Computed values

At the HSE12 level, CaZnAl (F-43m) shows a bulk modulus B of 42 GPa.

At the r2SCAN+rVV10 level, Zr2HfNbSe8 (C2/m, monoclinic) (-1% equibiaxial strain in (100)) shows an electronic density of states near the Fermi level (within about 0.4 eV) of 0.330 states/eV per atom, a strain energy per atom of 1.429 meV atom⁻¹ and an average in-plane stress (tensile positive) of -0.961 GPa.

At the PBEsol level, half-Heusler NbIrGe (F-43m, cubic) (ε = +3% along [111], all other strain components zero) shows a strain energy per atom of 15.09 meV atom⁻¹ and a tension-positive uniaxial stress of 9.294 GPa.

At the PBEsol level, Ga3AlNSb3 (Pm, monoclinic) shows an electronic density of states near the Fermi level (within about 0.4 eV) of 0.192 states/eV per atom and a max. Γ phonon freq. (computed cell) of 514.1 1/cm.